DFT results

When SiI on Mo(110) is calculated with rev-vdW-DF2, the shortest Si–Mo bond length between adsorbate and surface is 2.46 angstrom and the intra-adsorbate Si–I bond length is 2.47 angstrom.
We ran rev-vdW-DF2 on SiOH* on Si-terminated Mo₃Si(110) and found that its shortest Si–Mo bond length between adsorbate and surface is 2.48 angstrom, its shortest Si_ads–Si_surf distance is 2.50 angstrom, its intra-adsorbate O–H bond length is 0.97 angstrom and its intra-adsorbate O–Si bond length is 1.65 angstrom.
When SiCl₂/MoSi₂(110) (tetragonal phase, Mo/Si-terminated) is calculated with rev-vdW-DF2, the shortest Si–Mo bond length between adsorbate and surface is 2.38 angstrom and the intra-adsorbate Cl–Si bond length is 2.10 angstrom.
When SiHCH3 adsorbed on Si-terminated Mo5Si3(110) is calculated with rev-vdW-DF2 (remark: some starts fell apart, so it may be short-lived), the shortest Si–Mo bond length between adsorbate and surface is 2.40 angstrom, the shortest Si_ads–Si_surf distance is 2.46 angstrom, the shortest H–Mo bond length between adsorbate and surface is 1.83 angstrom, the intra-adsorbate C–H bond length is 1.10 angstrom, the intra-adsorbate C–Si bond length is 1.87 angstrom and the intra-adsorbate Si–H bond length is 1.65 angstrom.